An O atom (bonded to 1 In and 3 Zn; 3.64 Å from the defect) at an O vacancy (charge +2; the missing O was bonded to 2 In and 1 Ga; nearest metals In at 2.2 Å, Ga at 2.5 Å, Zn at 3.2 Å, Zn at 3.3 Å and In at 3.3 Å) in amorphous In-Ga-Zn oxide (In:Ga:Zn = 5:1:6) was studied in LAK on r²SCAN geometries (remark: such values missed their lab check; a learned potential made the glass; includes a lasting rearrangement of the glass; the sign means little, as η is near 1), where its ¹⁷O quadrupole coupling C_Q (eQV_zz/h) equals 1.88 MHz.